Calculated properties

PBE+D3(BJ) predicts that a neutral tellurium vacancy (V(Te)) in Mo3TaS6Te2 (space group P-6m2) (36-atom supercell, referenced to the pure elements) has an energy of formation of 1.72 eV.